Mg3IrAg2In3 in P-62m / r2SCAN meta-GGA / reflectance at a wavelength of 450 nm: 66 % / reflectance at a wavelength of 550 nm: 65 % / reflectance at a wavelength of 633 nm: 69 % / reflectance at a wavelength of 650 nm: 68 %